intermetallic RuNi4 (I4/m); PBEsol; energy of formation: 0.06 eV per atom
ordered W0.1Mo0.9 (P4/mmm); PBEsol; energy of formation: 0.00 eV per atom
Cu3ZnAl2 (Imma); vdW-DF2 (remark: doubtful: it includes the strain energy of another functional's geometry); energy of formation: -0.05 eV per atom
TiTe2 (P63mc); vdW-DF3-opt1 (remark: doubtful: it includes the strain energy of another functional's geometry); energy of formation: -0.71 eV per atom [experimental value: TiTe2 (P-3m1): formation enthalpy -50.9 kcal/mol]
Eu3Bi2S4F4 (I4/mmm), two-dimensional structure, layer number N = 1; r2SCAN+D3(BJ); energy of formation: -2.52 eV per atom
WS3 (tungsten trisulfide) (P4/nmm); HSE06; energy of formation: 0.00 eV per atom
In3GaBP2As3 (C2); MACE-MPA-0 (machine-learned potential); energy of formation: -0.10 eV per atom
Ti6C3SO (C2); SCAN+rVV10 (remark: doubtful: it includes the strain energy of another functional's geometry); energy of formation: -1.43 eV per atom